| compound | case | functional | remark | base-10 logarithm of the per-bond Eyring rate in s⁻¹ at 80 °C and an etchant concentration of 1 mol L⁻¹ | base-10 logarithm of the per-bond Eyring rate in s⁻¹ at 160 °C and an etchant concentration of 1 mol L⁻¹ |
|---|---|---|---|---|---|
| aqueous cleavage of the Si-O bond of SiH-O at a corner of the cage Si4O6, whose other corners bear H (a cluster model of hydrogen silsesquioxane) by H3PO4 | associative attack at 1 molar etchant, with 3 more water molecules included explicitly | PBE0-D3(BJ)/SMD//B3LYP-D4 | this method missed its lab check; the change with temperature is unreliable | 5.6 | 5.0 |